Q: What does DFT (r2SCAN) give for PrSc3(BO3)4 (praseodymium scandium borate) in No. 15?
A: The electron effective mass m_e* at 4° to [10−1] is 4.3 m₀, the effective mass of conduction electrons along a direction inclined 24° to the reciprocal lattice vector a* is 21 m₀ and the electron mass parallel to the b-axis is 24 m₀.

Task: estimate the r²SCAN+rVV10 result for CsZnInAs2 in No. 12.
Answer: electron mass parallel to the b-axis 0.16 m₀, electron effective mass in a direction tilted 3 degrees from the a axis 0.43 m₀ and electron effective mass at 3° from c* 3.5 m₀

Task: estimate the r²SCAN+rVV10 result for C4H14O8P2Zn in No. 15.
Answer: electron effective mass at 3° from c* 0.84 m₀, electron mass parallel to the b-axis 0.89 m₀ and electron effective mass in a direction tilted 3 degrees from the a axis 2.1 m₀

Q: What does r²SCAN+U+rVV10 give for Ti3OCl7 in No. 8?
A: The electron mass parallel to the b-axis is 40 m₀ and the m_e* (⊥ bc) is 46 m₀.